{"compound": "Mg₃₄SiTe₃₆", "space_group": "Pm", "method": "r2SCAN+rVV10", "magnetic moment [μB/atom]": 0.00}
{"compound": "Cs2Sc4S5", "space_group": "P-3m1", "method": "r2SCAN+rVV10", "remark": "the magnetic order is undecided", "magnetic moment [μB/atom]": 0.05}
{"compound": "Tl₄SiCS₆", "space_group": "P1̄", "method": "r2SCAN+rVV10", "magnetic moment [μB/atom]": 0.00}
{"compound": "La₃VO₇", "space_group": "Pnma", "method": "r2SCAN meta-GGA", "magnetic moment [μB/atom]": 0.00}